r2SCAN predicts that beta-BeO has a static dielectric constant κ of 6.8. Measurements on BeO (P63mc) find a static permittivity of 6.9 (ceramic, 97% BeO).
PBE gives AgI (No. 216) (+1.5% biaxial strain parallel to (001)) a static dielectric constant κ of 7.6. As measured, unstrained AgI (zinc blende, F-43m) has a static permittivity of 7.
r2SCAN predicts that anatase-type SnO2 (No. 141) has a static dielectric constant κ of 8.9. As measured, SnO2 (P42/mnm) has a static permittivity of 12.5.
PBEsol gives Ca3P2 (No. 164) (+1% uniaxial strain parallel to [11-20]) a static dielectric constant κ of 17.0.
PBEsol gives Rb2SiF6 (Fm-3m) (-1% uniaxial strain along [111]) a static dielectric constant κ of 5.4.
PBEsol predicts that w-BN (P63mc) (+1.5% uniaxial strain along [11-20]) has a static dielectric constant κ of 6.9. In the lab, unstrained BN (cubic) shows a static permittivity of 7.1 (polycrystal, 298 K, hot-pressed compact of crystallites, infrared reflectivity oscillator analysis).
PBEsol predicts that B6N5P (No. 146) (-2.4% biaxial strain parallel to (0001)) has a static dielectric constant κ of 7.6.
r2SCAN predicts that HfTiZr2O8 (No. 121) (+2.25% biaxial strain parallel to (001)) has a static dielectric constant κ of 42.0.